Crystal; Symmetry; Theory; Result; measured
Na₂TlCrO₄; I4̄2m; r²SCAN+U; "ρ 5.00 g/cm3; formation energy with respect to competing phases 40 meV/atom"; -
Li₅Cu₂Al; R3̄m; DFT-PBE; "ρ 2.62 g/cm3; formation energy with respect to competing phases 18 meV/atom; cohesive energy (E_coh) 2.41 eV per atom; density of states at the Fermi energy 0.35 per eV per atom"; -
Ba₅In₂Sb; I4/mcm; r²SCAN+rVV10; "ρ 5.13 g/cm3; cohesive energy (E_coh) 3.12 eV per atom; density of states at the Fermi energy 0.723 per eV per atom"; -
Li₆Mn₄Sb₅; I4̄; DFT-r2SCAN; "ρ 4.24 g/cm3; formation energy with respect to competing phases 45 meV/atom; cohesive energy (E_coh) 2.83 eV per atom; density of states at the Fermi energy 0.14 per eV per atom"; -
VOF; P2₁/c; DFT-r2SCAN; "ρ 4.41 g/cm3; formation energy with respect to competing phases 40 meV/atom; cohesive energy (E_coh) 5.73 eV per atom; density of states at the Fermi energy 0.31 per eV per atom"; VOF (rutile, P42/mnm): density 4.46 g/cm³ (directly observed density)
TaON; P4/nmm; DFT-r2SCAN; "ρ 9.99 g/cm3; formation energy with respect to competing phases 283 meV/atom; cohesive energy (E_coh) 7.09 eV per atom"; -
LiBC2N4; Pc; DFT-r2SCAN; formation enthalpy -0.18 eV per atom; -
MgCdSi₂P₄; Pc; DFT-r2SCAN; total magnetic moment per atom 0.00 μB/atom; -
Cd(OH)2; Pmn21; r²SCAN+D3; "ρ 5.03 g/cm3; formation energy with respect to competing phases 22 meV/atom"; Cd(OH)2 (P-3m1): density 4.79 g/cm³ (given as specific gravity)
TiW₄C₅; R3̄m; DFT-PBE; formation enthalpy -0.27 eV per atom; -
Li₅Fe₄As₄; P4mm; DFT-r2SCAN; "ρ 4.60 g/cm3; cohesive energy (E_coh) 3.33 eV per atom"; -
TiV₂I₆; P3̄1m; r²SCAN+U+rVV10; V/N 33.2 Å3/atom; -
CsPb₃O₆; C2/m; DFT-r2SCAN; V/N 22.2 Å3/atom; -
Sc₂NiC₂; P4/mbm; DFT-r2SCAN; V/N 11.3 Å3/atom; -
Ba₂Sr₃Cl₉; C2; DFT-r2SCAN; formation enthalpy -2.75 eV per atom; -
TlGdSe2; R-3m; DFT-r2SCAN; "maximum local magnetic moment 6.99 μB; magnetization 0.00 T; FM stabilisation energy against the most favourable competing order -3 meV per magnetic atom"; -